First-principles data

With PET-OMAD-S+D3(BJ) (machine-learned potential), we obtain for RhPS [P213] a heat of formation of -0.93 eV/atom.